First-principles data

Crystal  Symmetry  Case  Method  Remark  Result  experiment
ScTaH2  Pmmm  under -0.75% of biaxial strain in the (001) plane ({001} on the underlying tetragonal axes)  r2SCAN  -  density of states within about 0.4 eV of the Fermi level 0.314 states/eV per atom  -
monoclinic PdPtTe₂ (010)  P2₁/m  8.0 Å film  PBEsol  -  work function 4.64 eV  -
rhombohedral BiAlO3  R3c  Pb substituting for Bi, 1 in 8  r2SCAN  -  net spin moment of the cell 1 μB; largest spin moment on one atom 0.214 μB  -
W2MoSi6  C222  (001) surface, 19.8 Å film  HSE06  -  calculated band gap 0.00 eV  -
K2NiF4-type barium orthostannate (001)  -  19.8 Å film  LDA  -  mean distance to the nearest neighbour 2.221 Å; distance between the film's outermost nuclei 17.18 Å; shortest distance between two atoms 2.022 Å  -
CsCl-type TiZn  -  Ti_{Zn}⁰ defect, 32-atom cell  PBEsol  -  mean outward shift of the defect site's first shell of neighbours 0.011 Å; largest shift of a host atom 0.049 Å  -
chalcopyrite silver gallium selenide (110)  -  4.3 Å film  PBE  -  surface energy 0.22 J/m²  -
trigonal NbMoSSe₃  P3m1  P_{S} defect (next to 3 Nb), 1 in 6  r2SCAN+D3(BJ)  -  lattice constant a 3.350 Å; lattice constant c 25.49 Å; mean distance from the doped site to its 3 nearest neighbours 2.428 Å; change in volume per atom 0.270 %  -
Co2B  I4/mcm  (101) surface, 6.4 Å film  LDA  -  work function 5.10 eV  -
trigonal ordered In₀.₅Ga₀.₅Sb (112̄0)  P3m1  8.9 Å film  PBE  -  ionization potential 4.61 eV  -
ilmenite magnesium metastannate  -  -  HSE06@PBE  -  calculated band gap 4.15 eV  MgSnO3 (phase not stated): optical gap = 3.38 eV (film, direct allowed, spray-deposited from 1:1 Mg:Sn solution, annealed at 500 C, Tauc plot)
CaNi2Si  P63/mmc  (10-10) surface, 6.8 Å film  LDA  -  density of states within about 0.2 eV of the Fermi level 0.731 states/eV per atom  -
3R-tungsten disulfide  -  atomically thin sheet, 3 layers  PBE0@PBE  doubtful  electron affinity 3.28 eV  -
ZrO₂ (zirconia)  -  slab cut parallel to the (010) plane, about 8 Å thick, with Hf for the outermost Zr  TPSS  -  electron affinity 1.64 eV  -
triclinic Fe₃Al₂Si₃ (010)  P1̄  11.8 Å film  r2SCAN  -  work function 4.79 eV  -
monoclinic CdHfRe₂Fe₂  Pm  -  PBEsol  -  density 14.30 g/cm³; mean distance to the nearest neighbour 2.621 Å; lattice constant a 5.014 Å; lattice constant b 8.256 Å; lattice constant c 5.018 Å; β of the conventional cell 119.9 °  -
wurtzite aluminum nitride  P6₃mc  O_{N} defect, 25% O  PBEsol  doubtful: the moment doesn't fit the electron count, so bands are partly filled on this k-mesh  net spin moment of the cell 0.531 μB; largest spin moment on one atom 0.067 μB  -
trigonal ZrTiNbN₃  P3m1  -  MACE-MPA-0 (machine-learned potential)  -  formation energy -1.48 eV per atom  -
orthorhombic strontium zirconate (001)  Pnma  11.5 Å film  PBEsol  -  ionization potential 5.83 eV  -
cubic Cu (copper)  Fm3̄m  -  WC  -  density of states within about 0.4 eV of the Fermi level 0.318 states/eV per atom  -
trigonal PtPI  P3m1  atomically thin sheet, 4 layers  PW91  -  density of states within about 0.2 eV of the Fermi level 0.374 states/eV per atom  -
ullmannite-type PdSbS  P213  (001) surface, 12.5 Å film  PBE  -  surface energy 0.40 J/m²  -
Cd2SeS  P-4m2  -  r2SCAN+D3(BJ)  -  bulk modulus 59 GPa  -
fluorite-type purple plague  -  V_{Au}⁰ defect, 24-atom cell  PBEsol  -  density of states within about 0.4 eV of the Fermi level 0.309 states/eV per atom  -
InGa2N3  Imm2  (010) surface, 20.0 Å film  PBE  -  surface energy 1.57 J/m²  -
monoclinic Li₅ReO₆  C2/m  -  PBE  doubtful: it includes the strain energy of another functional's geometry  formation energy -1.99 eV per atom  -
monoclinic SnPtSe₄  P2/m  atomically thin sheet, 1 layer  PBE+D3(BJ)  -  formation energy -0.26 eV per atom  -
orthorhombic TiSi (titanium monosilicide)  Cmmm  (010) slab, 6.3 Å film  revPBE  doubtful: it includes the strain energy of another functional's geometry  surface energy 0.97 J/m²  -
rhombohedral LiOsO₃ (lithium osmate)  R3̄c  -  AM05  -  volume 9.8 Å³ per atom  -
orthorhombic dicobalt phosphide  -  -  r2SCAN  doubtful  density of states within about 0.4 eV of the Fermi level 0.884 states/eV per atom  -
tetragonal ordered Ba₀.₅Sr₀.₅Si₂ (100)  I4̄m2  6.7 Å film  PBEsol  -  work function 3.28 eV  -
AlGaN2  P3m1  -  LDA  -  lattice constant a 3.124 Å; lattice constant c 5.061 Å  -